According to RPBE, Zn diffusion along the Σ3 (112)[1-10] symmetric tilt grain boundary in fcc Rh (remark: the same calculation in r2SCAN missed its lab check) has a Zn–V pair migration energy along [1-10] (Rh sites) of 0.94 eV, a Zn–V pair migration energy along [11-1] (Rh sites) of 0.96 eV and a diffusion barrier of the Zn interstitial or interstitialcy along [1-10] of 0.80 eV.